DFT results

| crystal | space group | case | method | remark | minimum principal value of the onsite force-constant tensor Φ_ii of the boron atom [eV/Å²] | B self-force constant in the principal direction of intermediate stiffness [eV/Å²] | largest eigenvalue of the on-site force-constant matrix of B [eV/Å²] |
|---|---|---|---|---|---|---|---|
| ZB InP | - | B at the P position, neutral defect with 2 unpaired electrons | r²SCAN | rough, as its electronic state depends on the k-points; sensitive to a small gap between the defect's levels | 5.7 | 5.7 | 11.0 |
| zinc-blende InAs | F-43m | interstitial B, charge +1 | HSE | from a small supercell, whose images affect the defect strongly | 1.9 | 1.9 | 34.2 |